Compound & Space group & Case & Theory & Remark & Result \\
\hline
NiSi (nickel monosilicide) & Pnma & Ni randomly substituted for Si, Si-site fraction 12%, overall site fraction 6.2/100, no phonons, direction-averaged & r²SCAN + Kubo-Greenwood on PBEsol geometries & not checked against measurements; many defects may have changed form on relaxing; a cell changed shape, which a film might not allow; not fully relaxed & residual resistivity 93.4 μΩ cm; residual resistivity per defect concentration 15 μΩ cm per % of sites \\
clean NiAl(110) & - & N atom (bonded to H and 2 C, and to Al of the surface) of intact adsorbed HNMe2, areal coverage of 1.08 per square nanometer & r²SCAN ΔSCF on r²SCAN+rVV10 geometries & its lab check passed, but had no case like this & core-level N 1s binding energy (from the Fermi level, calibrated to one measured line) 400.33 eV \\
O3 on Rh(211) & - & - & detailed balance with unit sticking on RPBE//rev-vdW-DF2 & the same calculation in rev-vdW-DF2 missed its lab check on binding energies; some starts fell apart, so it may be short-lived & log10 of the desorption rate constant in s⁻¹ (200 °C) -9.0; log10 of the desorption rate constant in s⁻¹ (300 °C) -4.7; log10 of the desorption rate constant in s⁻¹ (400 °C) -1.8 \\
CH3CHC* + O* → CH2CHC* + OH* step on the (0001) surface of Co & - & - & optB88-vdW//rev-vdW-DF2 & not checked against measurements & reaction energy (each species adsorbed separately) 0.39 eV \\
am-SiO2 with a surface OH concentration of 4.1 per nm² & - & C atom (in CH3In; bonded to 3 H and In) of the adsorbed product of the step O-H* + O-InMe2* → (O)2InMe* + CH4 (earlier: InMe3 binds at O-H and loses Me as CH4), areal coverage of 0.69 per square nanometer & HSE06 ΔSCF on r²SCAN+rVV10 geometries & its lab check passed, but had no case like this; one small patch, and a learned potential made the glass; the surface is metastable, as it has a lower form; the product may have lower forms & core-level C 1s binding energy (from the vacuum level of the adsorbate-free surface, calibrated to one measured line) 290.57 eV \\
lanthanum nickel antimonide (LaNiSb) & P63/mmc & cell and coordinates from the r²SCAN meta-GGA & DFT-PBEsol & - & product ρλ of resistivity and mean free path (constant mean free path, along a) 29.7 ×10⁻¹⁶ Ω m²; product ρλ of resistivity and mean free path (constant mean free path, along c) 73.3 ×10⁻¹⁶ Ω m²; product ρλ of resistivity and mean free path (constant mean free path, from the conductivity's mean over directions) 37.0 ×10⁻¹⁶ Ω m² \\
Si (silicon) & - & substitutional Zn next to H at an interstitial site (Zn_Si–H_i), charge 0, spin 1/2, about C1 symmetry, nucleus: Si with 4 Si at 2.36 to 2.37 Å, 6.01 Å from the atom with the most spin & DFT-HSE06 & probably depends on the cell's size & net spin on the atom (in its Voronoi cell) 0.034 electrons; net s spin on the atom (in its PAW sphere) 0.001 electrons; net p spin on the atom (in its PAW sphere) 0.013 electrons; net d spin on the atom (in its PAW sphere) 0.002 electrons \\
SiF(ads) on Mo(321) & - & simulation cell of 1.11 nm² in the surface plane & RPBE//rev-vdW-DF2 & - & mean formation energy per adsorbate (0.9 per nm², against HF(g), SiH4(g) and H2(g)) -2.54 eV; mean formation energy per adsorbate (3.6 per nm², against HF(g), SiH4(g) and H2(g)) -2.42 eV; mean formation energy per adsorbate (5.4 per nm², against HF(g), SiH4(g) and H2(g)) -2.30 eV; mean formation energy per adsorbate (7.2 per nm², against HF(g), SiH4(g) and H2(g)) -2.17 eV; mean formation energy per adsorbate (9.0 per nm², against HF(g), SiH4(g) and H2(g)) -2.05 eV; mean formation energy per adsorbate (10.8 per nm², against HF(g), SiH4(g) and H2(g)) -1.94 eV \\